First-principles data

formula  system  theory  remark  initial-state part of the B 1s shift (relative to B bonded to 3 Cl in gaseous BCl3) [eV]
(101) face of alpha-cristobalite SiO2 with 2.4 O-bound trimethylsilyl groups and 2.4 OH groups per square nanometre  B atom (in BCl2; bonded to 2 Cl, and to C of the surface) of reacted BCl3 (split into CH3BCl2 (with CH3 from the slab, with no bond to the surface) and Cl (on Si)), θ = 0.61 nm⁻²  r2SCAN ΔSCF on r2SCAN+rVV10 geometries  not checked against measurements; one of several forms of this termination; other products may be lower  -2.11